Computed values

r2SCAN + spin-orbit coupling predicts that cubic Ba2PbZrO6 (Fm-3m) has a spin splitting ΔEVB of 0.00 meV, a linear spin-splitting coefficient for holes of 0.00 eV Å, a conduction-electron spin splitting of 0.00 meV and a spin-splitting strength α in the conduction band of 0.00 eV Å.
r2SCAN shifted to the HSE06 gap gives monoclinic Rb3AlF6 (C2/m) a direct absorption edge (α = 1 μm⁻¹) of 9.03 eV, a calculated absorption edge offset above Eg of 0.51 eV, a direct absorption edge (α = 10 μm⁻¹) of 9.70 eV, an α at 589 nm (direct transitions only) of 0.00 per μm and an ideal solar conversion efficiency of a 0.5 micron thick PV cell without phonon-assisted absorption of 0.0 %.
r2SCAN predicts that monoclinic Ti2Nb6Sn (C2/m) has a formation enthalpy of -0.08 eV/atom.
r2SCAN+rVV10 predicts that tetragonal In4SnTe3 (I4/mcm) has an atomic volume of 29.8 A^3/atom.
r2SCAN+rVV10 predicts that orthorhombic SnO (Pbcm) has an average electron effective mass of 0.38 m_0.
r2SCAN shifted to the HSE06 gap + spin-orbit coupling gives monoclinic BiScBr6 (C2) a direct absorption edge (α = 1 μm⁻¹) of 3.52 eV, a calculated absorption edge offset above Eg of 0.05 eV, a direct absorption edge (α = 10 μm⁻¹) of 3.56 eV, an α at 589 nm (direct transitions only) of 0.00 per μm and an ideal solar conversion efficiency of a 0.5 micron thick PV cell without phonon-assisted absorption of 1.2 %.
r2SCAN gives monoclinic Zn3OF4 (Cc) a mn* at 11° to the bc-plane normal of 0.37 m_0, an electron effective mass along the b axis of 0.38 m_0 and an effective mass mn* for electrons 11° away from the c axis of 0.42 m_0.
r2SCAN gives orthorhombic Ru2PtAl3 (Cmmm) a D(EF) with spin-orbit interaction of 0.20 per eV per atom and an E_coh (SOC) of 5.62 eV/atom.